DFT results

2H-AlN, Ag$_{Al}$ center, charge -1, spin 1/2, about C3v symmetry, nucleus: Al with 4 N at 1.86 to 1.91 Å, 1.86 Å from the atom with the most spin, mean of 3 alike by PBEsol on HSE06 geometries → ²⁷Al quadrupolar coupling constant 3.93 MHz, net spin within the atom's Voronoi cell 0.002 electrons
α-Al2O3 (R-3c), C on O's site next to La on Al's site, charge +1, spin 1/2, about C1 symmetry, nucleus: Al with 4 O at 1.75 to 2.14 Å and 1 C at 1.94 Å, 1.94 Å from the atom with the most spin by PBEsol on HSE06 geometries (remark: this charge is never the stable one; the sign means little, as η is near 1) → ²⁷Al quadrupolar coupling constant -9.57 MHz